1. NiAuNO5 (P-1): r²SCAN+rVV10 volumetric mass density 5.93 g/cc, energy above the convex hull of competing phases 69 meV/atom, cohesive energy of the solid 3.94 eV/atom, density of states at the Fermi level 0.11 per eV per atom
2. CaUO4 (Pca21): DFT (r2SCAN) volumetric mass density 6.60 g/cc, cohesive energy of the solid 6.58 eV/atom [lab value: CaUO4 (R-3m): density 7.45 g/cm³]
3. CaMnO2 (C2/c): r²SCAN+U volumetric mass density 4.28 g/cc
4. TmPtScO5 (P-1): DFT (r2SCAN) volumetric mass density 8.64 g/cc, energy above the convex hull of competing phases 76 meV/atom
5. Na12Co5Sn31 (C2): DFT (r2SCAN) volumetric mass density 5.28 g/cc, energy above the convex hull of competing phases 125 meV/atom, cohesive energy of the solid 2.89 eV/atom, density of states at the Fermi level 0.16 per eV per atom
6. HgSnAs2 (Pmma): DFT (r2SCAN) volumetric mass density 6.76 g/cc, cohesive energy of the solid 2.32 eV/atom, density of states at the Fermi level 0.184 per eV per atom
7. Sr7Sc6TiO18 (R-3): DFT (r2SCAN) volumetric mass density 4.46 g/cc, energy above the convex hull of competing phases 62 meV/atom, cohesive energy of the solid 6.33 eV/atom
8. Li2Cu2O3 (C2/c): DFT (r2SCAN) volumetric mass density 4.54 g/cc, energy above the convex hull of competing phases 83 meV/atom, cohesive energy of the solid 4.03 eV/atom
9. Pb3O2 (P21/m): r²SCAN+rVV10 volumetric mass density 9.64 g/cc, energy above the convex hull of competing phases 21 meV/atom, cohesive energy of the solid 4.00 eV/atom, density of states at the Fermi level 0.10 per eV per atom
10. AlVO4 (I-4): DFT (r2SCAN) volumetric mass density 1.93 g/cc, energy above the convex hull of competing phases 39 meV/atom, cohesive energy of the solid 6.09 eV/atom
11. SrAu4S3 (I4/m): DFT (r2SCAN) volumetric mass density 7.47 g/cc, energy above the convex hull of competing phases 93 meV/atom, cohesive energy of the solid 3.65 eV/atom
12. BaRu2O6 (P-31m): DFT (r2SCAN) volumetric mass density 5.38 g/cc, energy above the convex hull of competing phases -34 meV/atom, cohesive energy of the solid 5.19 eV/atom